Computed values

crystal & space group & case & theory & remark & result \\
\hline
Ru & Fm-3m & in shear on (111) along [11-2], other stresses relaxed & DFT-r2SCAN & past the first instability in r2SCAN & deformation energy (10.5% strain in shear) 70.0 meV per atom; deformation energy (14% strain in shear) 123.2 meV per atom; deformation energy (17.5% strain in shear) 187.0 meV per atom; deformation energy (21% strain in shear) 257.3 meV per atom; deformation energy (24.5% strain in shear) 328.2 meV per atom \\
Ag3Sn & Pmmn & D0a structure, axes b < c < a, in shear on (010) along [100], other stresses relaxed & DFT-r2SCAN & - & deformation energy (1.4% strain in shear) 0.4 meV per atom; deformation energy (3.5% strain in shear) 2.3 meV per atom; deformation energy (7% strain in shear) 9.0 meV per atom; deformation energy (8.8% strain in shear) 13.6 meV per atom; deformation energy (9.6% strain in shear) 16.3 meV per atom; deformation energy (10.5% strain in shear) 19.0 meV per atom \\
ZrAl3 & I4/mmm & D023 structure, in shear on (010) along [100], other stresses relaxed & DFT-r2SCAN & - & deformation energy (21% strain in shear) 224.7 meV per atom; deformation energy (24.5% strain in shear) 290.0 meV per atom; deformation energy (28% strain in shear) 355.8 meV per atom; deformation energy (29.8% strain in shear) 387.9 meV per atom; deformation energy (31.5% strain in shear) 416.1 meV per atom \\
Pd2Al3 & P-3m1 & D513 structure, in shear on (11-20) along [0001], other stresses relaxed & DFT-r2SCAN & the indices depend on the axes' setting, which may be turned 180° about c from the usual one & deformation energy (18.4% strain in shear) 105.7 meV per atom; deformation energy (19.2% strain in shear) 114.1 meV per atom; deformation energy (21% strain in shear) 124.7 meV per atom \\
zirconium nitride & Fm-3m & in compression along [110], other stresses relaxed & DFT-r2SCAN & - & energy increase ΔE over the unstrained state at 12% compressive strain 247.7 meV per atom; energy increase ΔE over the unstrained state at 14% compressive strain 350.1 meV per atom; energy increase ΔE over the unstrained state at 16% compressive strain 473.5 meV per atom; energy increase ΔE over the unstrained state at 18% compressive strain 617.9 meV per atom; energy increase ΔE over the unstrained state at 20% compressive strain 781.2 meV per atom \\
BN & P63/mmc & layered hexagonal structure, in shear on (0001) along [2-1-10], other stresses relaxed & r2SCAN+rVV10 & - & deformation energy (14% strain in shear) 2.3 meV per atom \\
barium fluoride & Fm-3m & fluorite-type structure, in tension along [100], other stresses relaxed & DFT-r2SCAN & - & energy relative to the unstrained structure at 1% tensile strain 0.4 meV per atom; energy relative to the unstrained structure at 2.5% tensile strain 2.5 meV per atom; energy relative to the unstrained structure at 5% tensile strain 10.0 meV per atom; energy relative to the unstrained structure at 7.5% tensile strain 22.6 meV per atom; energy relative to the unstrained structure at 10% tensile strain 40.3 meV per atom; energy relative to the unstrained structure at 12.5% tensile strain 63.3 meV per atom \\
magnesium fluoride & P42/mnm & rutile-type structure, in tension along [001], other stresses relaxed & DFT-r2SCAN & - & energy relative to the unstrained structure at 1% tensile strain 0.6 meV per atom; energy relative to the unstrained structure at 2.5% tensile strain 3.6 meV per atom; energy relative to the unstrained structure at 5% tensile strain 13.6 meV per atom; energy relative to the unstrained structure at 7.5% tensile strain 29.3 meV per atom; energy relative to the unstrained structure at 10% tensile strain 49.8 meV per atom; energy relative to the unstrained structure at 12.5% tensile strain 73.9 meV per atom \\
silicon carbide & F-43m & in compression along [100], other stresses relaxed & DFT-r2SCAN & - & energy increase ΔE over the unstrained state at 24% compressive strain 526.1 meV per atom; energy increase ΔE over the unstrained state at 26% compressive strain 609.4 meV per atom; energy increase ΔE over the unstrained state at 28% compressive strain 697.4 meV per atom; energy increase ΔE over the unstrained state at 30% compressive strain 790.1 meV per atom \\
Ti2AlC & P63/mmc & MAX-phase structure, in tension along [2-1-10], other stresses relaxed & DFT-r2SCAN & - & energy relative to the unstrained structure at 1% tensile strain 1.3 meV per atom; energy relative to the unstrained structure at 2.5% tensile strain 7.8 meV per atom; energy relative to the unstrained structure at 5% tensile strain 29.7 meV per atom; energy relative to the unstrained structure at 7.5% tensile strain 63.5 meV per atom; energy relative to the unstrained structure at 10% tensile strain 107.3 meV per atom; energy relative to the unstrained structure at 12.5% tensile strain 159.2 meV per atom \\
zinc oxide & P63mc & wurtzite structure, in compression along [2-1-10], other stresses relaxed & DFT-r2SCAN & past the first instability in r2SCAN & energy increase ΔE over the unstrained state at 26% compressive strain 533.7 meV per atom; energy increase ΔE over the unstrained state at 28% compressive strain 669.6 meV per atom; energy increase ΔE over the unstrained state at 30% compressive strain 835.9 meV per atom \\
rhenium & P63/mmc & in tension along [2-1-10], other stresses relaxed & DFT-r2SCAN & in r2SCAN the structure is unstable, or nearly so, even before it's strained; the structure may change to another form before the highest stress & energy relative to the unstrained structure at 8.1% tensile strain 87.3 meV per atom; energy relative to the unstrained structure at 8.8% tensile strain 96.8 meV per atom; energy relative to the unstrained structure at 10% tensile strain 116.2 meV per atom; energy relative to the unstrained structure at 12.5% tensile strain 157.5 meV per atom; energy relative to the unstrained structure at 14.2% tensile strain 186.6 meV per atom; energy relative to the unstrained structure at 15% tensile strain 200.7 meV per atom \\
aluminum arsenide & F-43m & in tension along [210], other stresses relaxed & DFT-r2SCAN & - & energy relative to the unstrained structure at 15% tensile strain 144.4 meV per atom; energy relative to the unstrained structure at 17.5% tensile strain 189.8 meV per atom; energy relative to the unstrained structure at 20% tensile strain 238.4 meV per atom; energy relative to the unstrained structure at 22.5% tensile strain 289.3 meV per atom; energy relative to the unstrained structure at 25% tensile strain 341.3 meV per atom; energy relative to the unstrained structure at 27.5% tensile strain 393.0 meV per atom \\
InP & F-43m & ordered alloy with Sn on 1 of 8 In sites, neutral In7SnP8 cell of symmetry F-43m, in shear on (111) along [11-2], other stresses relaxed & DFT-r2SCAN & - & deformation energy (42% strain in shear) 158.5 meV per atom; deformation energy (45.5% strain in shear) 178.8 meV per atom; deformation energy (47.2% strain in shear) 188.8 meV per atom; deformation energy (49% strain in shear) 198.3 meV per atom \\
silicon & P63/mmc & hexagonal-diamond structure, in tension along [10-10], other stresses relaxed & DFT-r2SCAN & - & energy relative to the unstrained structure at 15% tensile strain 211.9 meV per atom; energy relative to the unstrained structure at 17.5% tensile strain 273.5 meV per atom; energy relative to the unstrained structure at 20% tensile strain 336.7 meV per atom; energy relative to the unstrained structure at 22.5% tensile strain 399.7 meV per atom; energy relative to the unstrained structure at 25% tensile strain 461.8 meV per atom; energy relative to the unstrained structure at 27.5% tensile strain 522.2 meV per atom \\
titanium aluminide & P4/mmm & L10 structure, in compression along [100], other stresses relaxed & DFT-r2SCAN & run without spin, though a magnetic state lies lower at the highest stress & energy increase ΔE over the unstrained state at 12% compressive strain 75.5 meV per atom; energy increase ΔE over the unstrained state at 14% compressive strain 100.0 meV per atom; energy increase ΔE over the unstrained state at 16% compressive strain 125.2 meV per atom \\
CoSi & P213 & B20 structure, in tension along [111], other stresses relaxed & DFT-r2SCAN & - & energy relative to the unstrained structure at 1% tensile strain 1.0 meV per atom; energy relative to the unstrained structure at 2.5% tensile strain 6.4 meV per atom; energy relative to the unstrained structure at 5% tensile strain 24.4 meV per atom; energy relative to the unstrained structure at 7.5% tensile strain 51.9 meV per atom; energy relative to the unstrained structure at 10% tensile strain 86.6 meV per atom; energy relative to the unstrained structure at 12.5% tensile strain 126.8 meV per atom \\
osmium & P63/mmc & in shear on (0001) along [1-100], other stresses relaxed & DFT-r2SCAN & - & deformation energy (1.4% strain in shear) 2.4 meV per atom; deformation energy (3.5% strain in shear) 14.7 meV per atom; deformation energy (7% strain in shear) 57.1 meV per atom; deformation energy (10.5% strain in shear) 121.8 meV per atom; deformation energy (12.2% strain in shear) 159.0 meV per atom; deformation energy (14% strain in shear) 196.4 meV per atom \\
germanium & Fd-3m & ordered alloy formed by replacing 1 out of every 16 Ge atoms with Se, neutral Ge15Se cell of symmetry F-43m, in shear on (111) along [11-2], other stresses relaxed & DFT-r2SCAN & - & deformation energy (21% strain in shear) 56.7 meV per atom; deformation energy (24.5% strain in shear) 75.8 meV per atom; deformation energy (28% strain in shear) 97.4 meV per atom; deformation energy (31.5% strain in shear) 120.6 meV per atom; deformation energy (35% strain in shear) 144.9 meV per atom; deformation energy (35.9% strain in shear) 151.2 meV per atom \\
tungsten disulfide & P63/mmc & 2H polytype, in tension along [10-10], other stresses relaxed & r2SCAN+rVV10 & - & energy relative to the unstrained structure at 15% tensile strain 224.6 meV per atom; energy relative to the unstrained structure at 17.5% tensile strain 290.5 meV per atom; energy relative to the unstrained structure at 20% tensile strain 360.8 meV per atom; energy relative to the unstrained structure at 22.5% tensile strain 434.1 meV per atom; energy relative to the unstrained structure at 25% tensile strain 509.2 meV per atom; energy relative to the unstrained structure at 27.5% tensile strain 584.5 meV per atom \\